## YGa2 (P6/mmm)
GGA-PBE results
net magnetization: 0.00 Bohr magnetons per atom

## Sc2Pd2Hg (P4mm)
r2SCAN+rVV10 results
net magnetization: 0.00 Bohr magnetons per atom

## ScGeAsO6 (P312)
r²SCAN results
net magnetization: 0.00 Bohr magnetons per atom

## KNa5O3 (P4/nmm)
r²SCAN results
net magnetization: 0.00 Bohr magnetons per atom

## Pt5In12 (Cmmm)
GGA-PBE results
net magnetization: 0.00 Bohr magnetons per atom

## double perovskite dicesium sodium yttrium hexachloride
r2SCAN+rVV10 results
net magnetization: 0.00 Bohr magnetons per atom

## CrTi6S8 (Pm)
r²SCAN results
remark: the magnetic order is undecided
net magnetization: 0.02 Bohr magnetons per atom

## RbNaAl2Si2 (P4/nmm)
r²SCAN results
net magnetization: 0.00 Bohr magnetons per atom

## NiBN (P-3m1)
r²SCAN results
remark: the magnetic order is undecided
net magnetization: 0.25 Bohr magnetons per atom

## YAcSe2 (R-3m)
r²SCAN results
net magnetization: 0.00 Bohr magnetons per atom

## TlCu4Ga3Cl16 (C222)
r²SCAN results
net magnetization: 0.00 Bohr magnetons per atom

## Pd9B (P-31m)
GGA-PBEsol results
net magnetization: 0.00 Bohr magnetons per atom

## LaZrGe (I4/mmm)
r2SCAN+rVV10 results
net magnetization: 0.54 Bohr magnetons per atom

## RbCuH2 (R-3m)
r²SCAN results
net magnetization: 0.00 Bohr magnetons per atom

## ZnNiF6 (P21/c)
r2SCAN+rVV10 results
net magnetization: 0.00 Bohr magnetons per atom

## V4RuRh2Pt (Pm)
r²SCAN results
net magnetization: 0.01 Bohr magnetons per atom

## scandium(II) iodide (P-3m1)
r2SCAN+rVV10 results
remark: the magnetic order is undecided
net magnetization: 0.00 Bohr magnetons per atom

## Tl3ZnF5 (P1)
r²SCAN results
net magnetization: 0.00 Bohr magnetons per atom

## monoclinic potassium hexafluoroyttrate
r²SCAN results
net magnetization: 0.00 Bohr magnetons per atom

## HgCd2Cl6 (R-3m)
r2SCAN+rVV10 results
net magnetization: 0.00 Bohr magnetons per atom

## strontium metasilicate (Pm-3m)
r2SCAN+rVV10 results
net magnetization: 0.00 Bohr magnetons per atom

## CaSnN2 (R-3m)
r²SCAN results
net magnetization: 0.00 Bohr magnetons per atom

## La3WO6(BO3) (P63)
r²SCAN results
net magnetization: 0.00 Bohr magnetons per atom

## Ra2ScRh3 (Immm)
r²SCAN results
net magnetization: 0.00 Bohr magnetons per atom